Crystal, Case, Functional, Remark, Result
a-InGaZnO4 cooled at a rate of 270 × 10¹² K/s, "O atom (bonded to 2 In and 2 Zn; 2.81 Å from the defect) at interstitial H (charge -1; as a hydroxyl; nearest metals Zn at 2.2 Å, Zn at 2.3 Å, In at 2.5 Å, In at 2.6 Å and In at 2.7 Å)", HSE06 on r2SCAN geometries, "such values missed their lab check; a learned potential made the glass; metals trap two of the electrons, and in HSE06 such forms are almost never as stable as charge +1; includes a lasting rearrangement of the glass", electric quadrupole coupling constant C_Q of the O-17 nucleus -1.72 MHz
amorphous InGaZnO_x (In/Ga/Zn molar ratio 5/1/6), "O atom (bonded to 1 In and 3 Zn; 3.96 Å from the defect) at interstitial H (charge +1; as a hydroxyl; nearest metals Zn at 2.3 Å, Zn at 2.5 Å, In at 2.5 Å, In at 2.7 Å and In at 2.9 Å)", HSE06 on r2SCAN geometries, such values missed their lab check; a learned potential made the glass, electric quadrupole coupling constant C_Q of the O-17 nucleus -1.65 MHz
amorphous InGaZnO_x (In/Ga/Zn molar ratio 5/1/3), "O atom (bonded to 2 In and 1 Ga; 2.48 Å from the defect) at interstitial H (charge -1; as H on metal; nearest metals In at 2.0 Å, In at 2.0 Å, Zn at 2.4 Å, Zn at 2.8 Å and In at 3.6 Å)", LAK on r2SCAN geometries, such values missed their lab check; a learned potential made the glass; usually not the lowest form at this charge, electric quadrupole coupling constant C_Q of the O-17 nucleus 3.38 MHz
amorphous InGaZnO_x (In/Ga/Zn molar ratio 1/4/1), "O atom (bonded to 2 Ga and 1 Zn at 1.84 to 1.91 Å), undefected host, quenched structure no. 1", HSE06 on r2SCAN geometries, such values missed their lab check; a learned potential made the glass, electric quadrupole coupling constant C_Q of the O-17 nucleus 5.25 MHz
amorphous In2O3, "O atom (bonded to 3 In; 2.97 Å from the defect) at an O vacancy (charge +2; the missing O was bonded to 4 In; nearest metals In at 2.3 Å, In at 2.5 Å, In at 2.5 Å, In at 2.6 Å and In at 3.1 Å)", DFT (r2SCAN), such values missed their lab check; a learned potential made the glass, electric quadrupole coupling constant C_Q of the O-17 nucleus 6.08 MHz; asymmetry parameter η of the electric field gradient tensor 0.14
amorphous In-Ga-Zn oxide (In:Ga:Zn = 1:1:2), "O atom (bonded to 2 In and 2 Zn; 3.00 Å from the defect) at an O vacancy (charge +2; the missing O was bonded to 2 In and 2 Zn; nearest metals Zn at 2.1 Å, In at 2.1 Å, In at 2.5 Å, Zn at 2.7 Å and Zn at 3.3 Å)", DFT (r2SCAN), such values missed their lab check; a learned potential made the glass, electric quadrupole coupling constant C_Q of the O-17 nucleus -1.73 MHz; asymmetry parameter η of the electric field gradient tensor 0.75
amorphous InGaZnO_x (In/Ga/Zn molar ratio 4/2/3), "O atom (bonded to 2 In and 1 Zn; 2.98 Å from the defect) at an O vacancy holding one H (charge +1; as H on metal; the missing O was bonded to 3 In; nearest metals In at 2.1 Å, In at 2.2 Å, In at 2.4 Å, In at 3.1 Å and In at 3.2 Å)", HSE06 on r2SCAN geometries, such values missed their lab check; a learned potential made the glass, electric quadrupole coupling constant C_Q of the O-17 nucleus 5.70 MHz
amorphous InGaZnO_x (In/Ga/Zn molar ratio 2/1/1), "O atom (bonded to 1 In, 1 Ga and 1 Zn at 1.78 to 2.06 Å), undefected host, quenched structure no. 5", LAK on r2SCAN geometries, such values missed their lab check; a learned potential made the glass, electric quadrupole coupling constant C_Q of the O-17 nucleus 5.13 MHz
amorphous InGaZnO_x (In/Ga/Zn molar ratio 1/2/1), "O atom (bonded to 1 In, 2 Ga and 1 Zn; 3.13 Å from the defect) at an O vacancy (charge 0; the missing O was bonded to 1 In, 2 Ga and 1 Zn; nearest metals Ga at 1.6 Å, In at 1.7 Å, Ga at 2.5 Å, Zn at 2.6 Å and In at 3.8 Å)", DFT (r2SCAN), such values missed their lab check; a learned potential made the glass, electric quadrupole coupling constant C_Q of the O-17 nucleus 1.97 MHz; asymmetry parameter η of the electric field gradient tensor 0.64
amorphous Ga-Zn mixed oxide with a molar Ga-to-Zn ratio of 1:2, "O atom (bonded to 2 Ga and 2 Zn; 3.36 Å from the defect) at an O vacancy (charge +2; the missing O was bonded to 2 Ga and 2 Zn; nearest metals Zn at 1.6 Å, Zn at 2.1 Å, Ga at 2.4 Å, Ga at 2.9 Å and Zn at 3.1 Å)", LAK on r2SCAN geometries, such values missed their lab check; a learned potential made the glass; includes a lasting rearrangement of the glass, electric quadrupole coupling constant C_Q of the O-17 nucleus -2.61 MHz
amorphous In-Ga-Zn oxide (In:Ga:Zn = 2:2:1), "O atom (bonded to 2 In, 1 Ga and 1 Zn at 1.87 to 2.37 Å), defect-free, quenched sample 8", DFT (r2SCAN), such values missed their lab check; a learned potential made the glass, electric quadrupole coupling constant C_Q of the O-17 nucleus 1.43 MHz; asymmetry parameter η of the electric field gradient tensor 0.37
amorphous InGaZnO_x (In/Ga/Zn molar ratio 2/1/2), "O atom (bonded to 2 In and 1 Ga; 3.12 Å from the defect) at an O vacancy (charge 0; the missing O was bonded to 3 In and 1 Ga; nearest metals Ga at 1.6 Å, In at 1.9 Å, In at 2.4 Å, In at 2.4 Å and Ga at 3.5 Å)", HSE06 on r2SCAN geometries, such values missed their lab check; a learned potential made the glass, electric quadrupole coupling constant C_Q of the O-17 nucleus 6.05 MHz
amorphous InGaZnO_x (In/Ga/Zn molar ratio 3/2/1), "O atom (bonded to 4 In at 2.13 to 2.29 Å), undefected host, quenched structure no. 2", LAK on r2SCAN geometries, such values missed their lab check; a learned potential made the glass, electric quadrupole coupling constant C_Q of the O-17 nucleus 2.84 MHz
amorphous In-Ga mixed oxide with a molar In-to-Ga ratio of 2:1, "O atom (bonded to 3 In and 1 Ga; 2.95 Å from the defect) at an O vacancy (charge +2; the missing O was bonded to 2 In and 1 Ga; nearest metals Ga at 1.8 Å, In at 2.5 Å, In at 2.6 Å, In at 2.9 Å and In at 3.4 Å)", DFT (r2SCAN), such values missed their lab check; a learned potential made the glass; includes a lasting rearrangement of the glass, electric quadrupole coupling constant C_Q of the O-17 nucleus 1.96 MHz; asymmetry parameter η of the electric field gradient tensor 0.59
amorphous In-Ga mixed oxide with a molar In-to-Ga ratio of 3:1, "O atom (bonded to 3 In; 3.71 Å from the defect) at interstitial H (charge -1; as a hydroxyl; nearest metals In at 2.7 Å, In at 2.7 Å, In at 2.7 Å, In at 2.8 Å and In at 2.9 Å)", DFT (r2SCAN), "such values missed their lab check; a learned potential made the glass; it may ionize in a larger cell; metals trap two of the electrons, and in HSE06 such forms are almost never as stable as charge +1", electric quadrupole coupling constant C_Q of the O-17 nucleus 4.81 MHz; asymmetry parameter η of the electric field gradient tensor 0.53
amorphous InGaZnO_x (In/Ga/Zn molar ratio 1/3/2), "O atom (bonded to 1 In, 1 Ga and 1 Zn; 2.54 Å from the defect) at an O vacancy (charge 0; the missing O was bonded to 3 Ga; nearest metals Ga at 1.4 Å, Ga at 1.7 Å, Ga at 1.9 Å, Zn at 3.5 Å and Zn at 3.5 Å)", DFT (r2SCAN), such values missed their lab check; a learned potential made the glass, electric quadrupole coupling constant C_Q of the O-17 nucleus 5.54 MHz; asymmetry parameter η of the electric field gradient tensor 0.66
amorphous In-Zn mixed oxide with a molar In-to-Zn ratio of 1:3, "O atom (bonded to 1 In and 4 Zn; 3.98 Å from the defect) at an O vacancy holding one H (charge +1; as H on metal; the missing O was bonded to 1 In and 3 Zn; nearest metals Zn at 1.9 Å, Zn at 2.0 Å, In at 2.3 Å, Zn at 2.4 Å and Zn at 3.1 Å)", HSE06 on r2SCAN geometries, "such values missed their lab check; a learned potential made the glass; the sign means little, as η is near 1", electric quadrupole coupling constant C_Q of the O-17 nucleus 1.71 MHz
amorphous In-Ga-Zn oxide (In:Ga:Zn = 10:1:1), "O atom (bonded to 3 In and 1 Zn; 3.58 Å from the defect) at an O vacancy (charge 0; the missing O was bonded to 3 In; nearest metals In at 2.0 Å, In at 2.1 Å, In at 2.3 Å, In at 2.9 Å and Zn at 3.2 Å)", HSE06 on r2SCAN geometries, such values missed their lab check; a learned potential made the glass; it may ionize in a larger cell, electric quadrupole coupling constant C_Q of the O-17 nucleus 3.46 MHz